Calculated properties

## amorphous In-Zn mixed oxide with a molar In-to-Zn ratio of 1:1, O atom (bonded to 1 In and 3 Zn; 3.20 Å from the defect) at an O vacancy holding one H (charge +1; as H on metal; the missing O was bonded to 1 In and 2 Zn; nearest metals Zn at 1.8 Å, In at 2.1 Å, Zn at 2.4 Å, Zn at 3.4 Å and Zn at 3.5 Å)
r2SCAN meta-GGA results
remark: not checked against measurements; a learned potential made the glass; the structure isn't a minimum in HSE06; without the cell's charged background, about 0.2 eV higher per unit of positive charge; with the core hole its sign may differ
initial-state O 1s core-level shift (CLS) from the mean O binding energy in the defect-free film: 0.05 eV
initial-state oxygen 1s core-electron binding energy minus that of the same atom without the defect: 0.04 eV

## amorphous In-Zn mixed oxide with a molar In-to-Zn ratio of 1:5, O atom (bonded to 2 In and 2 Zn; 3.57 Å from the defect) at interstitial H (charge +1; as a hydroxyl; nearest metals Zn at 2.3 Å, Zn at 2.4 Å, Zn at 2.8 Å, Zn at 2.8 Å and Zn at 2.8 Å)
r2SCAN meta-GGA results
remark: not checked against measurements; a learned potential made the glass; without the cell's charged background, about 0.2 eV higher per unit of positive charge; with the core hole its sign may differ
initial-state O 1s core-level shift (CLS) from the mean O binding energy in the defect-free film: -0.18 eV
initial-state oxygen 1s core-electron binding energy minus that of the same atom without the defect: 0.18 eV

## amorphous In-Ga-Zn-O (In:Ga:Zn = 2:3:1), O atom (bonded to 1 In and 2 Ga; to 2 In and 2 Ga without the defect; 2.22 Å from the defect) at an O vacancy holding two H (charge +2; as one H on metal and a hydroxyl; the missing O was bonded to 2 In and 2 Ga; nearest metals Ga at 1.9 Å, Ga at 2.4 Å, In at 2.5 Å, In at 3.0 Å and In at 3.4 Å)
r2SCAN meta-GGA results
remark: not checked against measurements; a learned potential made the glass; without the cell's charged background, about 0.2 eV higher per unit of positive charge; with the core hole its sign may differ
initial-state O 1s core-level shift (CLS) from the mean O binding energy in the defect-free film: 0.14 eV
initial-state oxygen 1s core-electron binding energy minus that of the same atom without the defect: 0.61 eV

## amorphous In-Ga oxide (In:Ga = 1:2), O atom (bonded to 3 In and 2 Ga; to 2 In and 2 Ga without the defect; 3.90 Å from the defect) at an O vacancy (charge +2; the missing O was bonded to 1 In and 2 Ga; nearest metals Ga at 2.1 Å, Ga at 2.2 Å, In at 2.9 Å, In at 3.3 Å and Ga at 3.4 Å)
r2SCAN meta-GGA results
remark: not checked against measurements; a learned potential made the glass; without the cell's charged background, about 0.2 eV higher per unit of positive charge; with the core hole its sign may differ
initial-state O 1s core-level shift (CLS) from the mean O binding energy in the defect-free film: 0.73 eV
initial-state oxygen 1s core-electron binding energy minus that of the same atom without the defect: 0.47 eV